Simulation summary

We ran B3LYP-D4/C-PCM on the second transition state in the aqueous cleavage of the Si-Cl bond of Si(OSiH3)2(OH)-Cl (a cluster model of SiO2 with leftover Cl) by F⁻ (3 further explicit waters, etchant at 1 mol/L, associative path; at this point: Si-Cl breaks) and found that its Si-Cl distance (bond to the leaving group) is 2.564 Å and its magnitude of the imaginary frequency is 69 cm-1.
We ran rev-vdW-DF2 on SiH2I adsorbed on Si-terminated PtSi(011) (axes b < a < c) precovered with 6.3 Cl per nm² (1.58 nm² cell) and found that its net Bader charge on the adsorbate is 0.33 e, its work function change on adsorption is 0.01 eV and its highest harmonic wavenumber of the adsorbate is 2199 cm-1.
When Zn on Si's site in α-quartz SiO2 (P3221) (net spin 1 μB at charge +1 and 0 μB at charge 0, in a metastable form at charge +1) is calculated with HISS + one-dimensional multiphonon theory with HSE06 coupling (remark: it has rearranged away from the named sites; the same atoms are lower as another defect; one vibration describes it poorly; the carrier changes its orbital on the way; from an extrapolated curve; other routes probably dominate; such values missed their lab check badly, and real capture can be far faster), the direct multiphonon capture cross-section at 300 K (hole capture at charge 0) is 2.3e-15 cm².
We ran optB88-vdW//rev-vdW-DF2 on the reaction Ti(CH3CH(CH2)CH3)(N(CH3)2)2Cl* → Ti(CH3C(CH2)CH3)(N(CH3)2)2Cl* + H* on Al-terminated Al3Ti(110) (remark: the same calculation in rev-vdW-DF2 missed its lab check; further bonds break past the saddle) and found that its activation barrier from the adsorbed reactant is 1.10 eV.
We ran r2SCAN+rVV10 on Y in place of Hf at the head-to-tail 90° domain wall on (011) in polar orthorhombic (Pca21) HfO2 (a twin that exchanges b and c, by the operation (a,c,b), charge -1, defect at (0, 0, 0) of the non-polar parent's cell, one defect per 74 Å² of wall, wall moving with oxygen staying in its cation tetrahedron) (remark: not checked against measurements) and found that its barrier for the same area of wall without the defect is 0.069 eV.
When the gas-phase ion-pair formation e⁻ + MoCpMe(CO) → MoCpMe⁻ + CO⁺ + e⁻ is calculated with B2GP-PLYP-D3(BJ)//ωB97X-D3(BJ) (remark: not checked against measurements; a ground state's spin is unsure), the thermochemical threshold energy at 0 K is 15.05 eV.
We ran LAK on r2SCAN geometries on an In atom (bonded to 6 O; 2.70 Å from the defect) at interstitial H (charge +1; as a hydroxyl; nearest metals In at 2.5 Å, In at 2.7 Å, In at 2.7 Å, In at 2.7 Å and Zn at 2.7 Å) in a-In–Ga–Zn–O with cation ratio In:Ga:Zn = 2:2:1 (remark: such values missed their lab check, which had only other elements; a learned potential made the glass; includes a lasting rearrangement of the glass) and found that its quadrupole coupling C_Q of ¹¹⁵In is -153 MHz.
When the removal of one surface atom as H2O(g) on hydroxylated monoclinic HfO2(001), with 7.6 bridging OH per nm², after adsorbing 0.9 HF per nm² (1.05 nm² cell) is calculated with rev-vdW-DF2//r2SCAN+rVV10 (remark: not checked against measurements; an upper bound), the removal energy (at the easiest site found, with any ligands taken from the surface) is 1.32 eV.
We ran r2SCAN+rVV10 on InMe3 adsorbed on AlN(0001), with NH2 on three in four of the top Al atoms and NH3 on the rest (adsorbed as the whole molecule, 1.00 per square nanometre) (remark: not checked against measurements; the slab has an unscreened polarization field) and found that its adsorption energy (negative if bound) is -0.90 eV.
When interstitial P in CuAl2 (I4/mcm) (other low-energy P position, neighbors Al ×5 and Cu ×2, 1.54 Å to the nearest regular Al lattice site, off-site host Al) is calculated with r2SCAN+rVV10 on rescaled r2SCAN geometries (remark: not checked against measurements), the relative energy (above r2SCAN's most stable site, which has P next to 4 Al; without zero-point energy) is 0.07 eV.
When the gas-phase dissociative ionization e⁻ + IrCp(chd) → Ir(chd) + Cp⁺ + 2 e⁻ (chd: 1,3-cyclohexadiene) is calculated with r2SCAN-D4//ωB97X-D3(BJ) (remark: not checked against measurements), the thermochemical threshold energy at 0 K is 13.41 eV.
When the reaction Si-H* + PCl3 → Si-PCl2* + HCl on hydrogen-terminated silicon (110) surface with one H atom on each topmost Si (slab cell with a surface area of 1.25 nm²) is calculated with optB88-vdW//r2SCAN+rVV10 (remark: not checked against measurements), the reaction energy (from the separated reactants to the adsorbed products) is -0.32 eV, the reaction energy (from the separated reactants to the separated products) is -0.05 eV and the desorption energy of the gaseous product is 0.27 eV.
We ran HSE06 on a complex of an In vacancy and a P vacancy in InP (charge -1, spin 1/2, about C3v symmetry, nucleus: P with 4 In at 2.56 Å, 6.32 Å from the atom with the most spin, mean of 6 alike) (remark: this charge is never the stable one) and found that its net spin on the atom (in its Voronoi cell) is 0.006 electrons and its net p spin on the atom (in its PAW sphere) is 0.003 electrons.
We ran LDA on polar orthorhombic (Pca21) ZrO2 with Ta on 12.5% of the cation sites and compensating vacancies on 3.12% of the cation sites (stress-free, one quasi-random Zr27Ta4O64 cell, uniform polarization reversal with the polar and spacer layers swapping roles) (remark: the same calculation in r2SCAN+rVV10 missed its lab check; real films switch at far lower fields) and found that its intrinsic coercive field from the path's steepest slope (forward) is 7.6 MV/cm and its intrinsic coercive field from the path's steepest slope (backward) is 9.1 MV/cm.
When Li2AuIn (F-43m) is calculated with RPBE (remark: not checked against measurements; the phonons aren't converged), the product ρλ of resistivity and mean free path (constant mean free path) is 10.4 ×10⁻¹⁶ Ω m².
When the PtAl2(311) surface (Fm-3m) (outer planes as cut: Al/Pt/Al/Al at depths of 0.0/0.4/0.9/1.8 Å) is calculated with optB88-vdW//rev-vdW-DF2 (remark: not checked against measurements; the surface reconstructs far from this termination), the surface energy is 1.55 J/m2.
We ran LAK on r2SCAN geometries on an O atom (bonded to 3 In and 1 Zn; 3.59 Å from the defect) at an O vacancy holding one H (charge -1; as H on metal; the missing O was bonded to 1 In and 3 Zn; nearest metals Zn at 2.0 Å, Zn at 2.1 Å, Zn at 2.4 Å, In at 2.5 Å and Zn at 3.1 Å) in a-In-Zn-O (cation ratio In:Zn = 1:3) (remark: such values missed their lab check; a learned potential made the glass; it may ionize in a larger cell; metals trap two of the electrons, and in HSE06 such forms are almost never as stable as charge +1; includes a lasting rearrangement of the glass) and found that its quadrupole coupling C_Q of ¹⁷O is 2.82 MHz.
When C49 ZrSi2(001) with a flat, clean surface (primitive surface cell) is calculated with PBEsol + Boltzmann transport (remark: the same calculation in r2SCAN missed its lab check on pure metals), the diffuseness 1 - p of electron scattering (share of drift momentum lost, 0 if specular) is 0.278, the added resistivity times thickness per surface of a thick film (averaged over current directions) is 17.79 μΩ cm nm, the added resistivity times thickness per surface of a thick film (current along [100]) is 23.19 μΩ cm nm, the added resistivity times thickness per surface of a thick film (current along [010]) is 12.42 μΩ cm nm, the diffuseness 1 - p of electron scattering (share of drift momentum lost, 0 if specular) (before relaxation) is 0.270 and the added resistivity times thickness per surface of a thick film (if it were fully diffuse) is 64.01 μΩ cm nm.
When tetragonal (P42/nmc) Hf0.5Zr0.5O2:Tb with Tb at a cation-site fraction of 12.5% and compensating V_O at an O-site fraction of 3.12% (fully relaxed, single Hf14Zr14Tb4O62 SQS) is calculated with HSE06 (remark: not checked against measurements; the tetragonal cell is distorted, and is tetragonal only on average; nearer to cubic than to tetragonal; 4f levels left out), the calculated band gap (counting any defect levels) is 5.64 eV.
When slip by 1/2[1-10] on the (111) plane in SiC (F-43m) (glide set) is calculated with PBEsol on r2SCAN geometries (remark: not checked against measurements), the unstable stacking fault energy (also relaxed sideways) is 2910 mJ/m².
When the gas-phase dissociation GaH(AsH3) → Ga(AsH3) + H is calculated with ωB97M-V//ωB97X-D3(BJ) (remark: not checked against measurements), the bond dissociation energy at 0 K is 2.86 eV.
When the gas-phase reaction SnH3(NEtMe) → SnH2 + HNEtMe is calculated with ωB97M-V//PBE0-D3(BJ) (remark: not checked against measurements), the reaction enthalpy at 298 K is 63.5 kJ/mol, the Gibbs energy of reaction at 298 K and 1 bar is 17 kJ/mol, the Gibbs energy of reaction at 500 K and 1 bar is -15 kJ/mol and the Gibbs energy of reaction at 700 K and 1 bar is -45 kJ/mol.
When gaseous SiH3SiH (name: silylsilylene) is calculated with ωB97M-V//ωB97X-D3(BJ), the change in the cation's energy on relaxing from the neutral's geometry is -0.54 eV and the change in the anion's energy on relaxing from the neutral's geometry is -0.12 eV.
When the elementary step CH3CH2I* + * → CH2CH2I* + H* on Ru(0001) is calculated with RPBE//rev-vdW-DF2 (remark: the saddle is mainly another motion than the bond's breaking; a reactant or product has no intact minimum; further bonds break past the saddle), the activation barrier from the adsorbed reactant is 0.17 eV and the energy of the transition state relative to the gas-phase reactant is -0.28 eV.
We ran PBE0-D3(BJ) on gaseous CrCp2 (remark: a ground state's spin is unsure) and found that its shortest Cr-C distance (centre to ligand) is 2.117 Å, its longest Cr-C distance (centre to ligand) is 2.208 Å, its intrinsic atomic orbital charge on the central Cr is 0.97 e and its Bader charge on the central Cr is 1.15 e.
We ran B2GP-PLYP-D3(BJ)//ωB97X-D3(BJ) on the gas-phase dissociative electron attachment e⁻ + Se(SiMe3)F → Se(SiMe3) + F⁻ (remark: not checked against measurements) and found that its thermochemical threshold energy at 0 K is -0.10 eV.
We ran PBEsol on rescaled r2SCAN geometries on the H-N interstitial pair in Al (Fm-3m) (108-atom host supercell, solutes separated by 3.36 Å, no host atom adjacent to both, 4 aluminum atoms around H and 4 around N) (remark: not checked against measurements; takes r2SCAN's k-mesh correction, which is too large for this functional) and found that its binding energy (positive if they attract) is 0.024 eV.
When an O atom (bonded to 2 In and 1 Ga; 3.97 Å from the defect) at an O vacancy (charge 0; the missing O was bonded to 3 In; nearest metals In at 1.7 Å, In at 2.0 Å, In at 2.1 Å, In at 3.7 Å and In at 3.7 Å) in a-In-Ga-O (cation ratio In:Ga = 3:1) is calculated with LAK on r2SCAN geometries (remark: such values missed their lab check; a learned potential made the glass; the structure isn't a minimum in HSE06; it may ionize in a larger cell), the quadrupole coupling C_Q of ¹⁷O is 5.53 MHz.
When an Ag atom occupying a Ga lattice site in InGaZnO4 (P2/m) (Ga and Zn ordered in rows, charge +1, spin 1/2, about Cs symmetry, nucleus: O with 2 Ga at 1.89 to 1.91 Å and 1 Zn at 2.02 Å, 2.62 Å from the atom with the most spin, mean of 2 alike) is calculated with HSE06, the net p spin on the atom (in its PAW sphere) is 0.027 electrons.
When scission of surface-bound CHC(C)O into surface-bound CCO and CH on Rh(211) predosed with O to 16.9 atoms/nm² (lateral cell area: 1.07 nm²) is calculated with optB88-vdW//rev-vdW-DF2 (remark: not checked against measurements; the surface itself rearranges; the layer rearranges into a higher form than its reference, and a lower one may exist; an adsorbed state may be short-lived; the layer rearranges into a lower form than its reference; the layer has a lower arrangement that the search missed; may include a further rebuilding of the surface; the layer is metastable), the reaction energy (each species adsorbed separately) is -0.50 eV.
We ran r2SCAN + spin-orbit coupling + Boltzmann transport with a constant mean free path on Sr2Bi3 (Pnna) (r2SCAN-relaxed structure, c < b < a) (remark: not checked against measurements; without dispersion, so weakly bound layers or chains may lie too far apart) and found that its transverse orbital magnetoresistance Δρ/ρ (averaged over three axes, with field times mean free path at 100 T nm) is 2.7 %, its transverse orbital magnetoresistance Δρ/ρ (averaged over three axes, with field times mean free path at 1000 T nm) is 110 %, its longitudinal orbital magnetoresistance Δρ/ρ (averaged over three axes, with field times mean free path at 100 T nm) is 0.54 % and its longitudinal orbital magnetoresistance Δρ/ρ (averaged over three axes, with field times mean free path at 1000 T nm) is 5.1 %.
We ran rev-vdW-DF2 on Mo(CO)3* → Mo(CO)2* + CO* on Si-terminated tetragonal MoSi2(112) (remark: this method missed its lab check) and found that its activation barrier from the adsorbed reactant is 0.72 eV.